Calculations on K2AgAlSbAs in #12 with r²SCAN yield a magnetic moment of 0.00 μB per atom.
Calculations on BaPt2B2 (barium platinum boride) in #139 with LDA yield a magnetic moment of 0.00 μB per atom.
Calculations on KSbSeS in Cc with r²SCAN+rVV10 yield a magnetic moment of 0.00 μB per atom.
With r²SCAN, we obtain for MgInAlS4 (magnesium indium aluminum sulfide) in #74 a magnetic moment of 0.00 μB per atom.
With r²SCAN, we obtain for Rb2Zn3Te4 (rubidium zinc telluride) in #72 a magnetic moment of 0.00 μB per atom.
With r²SCAN, we obtain for MgV2Co3Sb3 in Imm2 a magnetic moment of 0.00 μB per atom.
With HSE, we obtain for HgCd2ZnAs4 (mercury cadmium zinc arsenide) in #4 a magnetic moment of 0.00 μB per atom.
With r²SCAN, we obtain for Sc6Si10O29 in #2 a magnetic moment of 0.00 μB per atom.